Calculations on Lu₈O₈H₇F [R3m] with HSE yield an electron band mass of 0.85 m_0.

Calculations on KNaSr₂Cl₆ [R3] (-2.4% biaxial (101̄0) strain at constant perpendicular cell length) with r²SCAN yield an electron band mass of 0.45 m_0.

With PBEsol+D3, we obtain for Xe [Fm-3m] (at 4 GPa) an electron band mass of 0.43 m_0.

With r2SCAN+D3(BJ), we obtain for Ga4Al4Te3SeS4 [P3m1] an electron band mass of 0.49 m_0.

Calculations on C₁₀H₆O₂ [P1̄] with r2SCAN+rVV10+SOC (remark: doubtful) yield an electron band mass of 2.16 m_0.

Calculations on KSbF6 [Fm-3m] with LDA yield an electron band mass of 0.91 m_0.

Calculations on Na2ZnSnSe4 [I-42m] (at 1 GPa) with revTPSS (remark: doubtful) yield an electron band mass of 0.43 m_0.

Calculations on MgCu2SiS4 [I-42m] with N12 yield an electron band mass of 0.30 m_0.

Calculations on yttrium chromite [Pnma] (ε = +1.6% along [100], all other strain components zero) with r²SCAN (remark: not the ground state; doubtful: the result may have an error that comes from the set-up or the analysis) yield an electron band mass of 1.59 m_0.

Calculations on ordered Al₀.₅Ga₀.₅S [Cm] with LDA (remark: doubtful) yield an electron band mass of 0.50 m_0.

Calculations on CdMg4Se3Te2 [Cm] with LDA yield an electron band mass of 0.15 m_0.

Calculations on Ca4BiS2Cl [I4/mmm] with WC (remark: doubtful) yield an electron band mass of 0.40 m_0.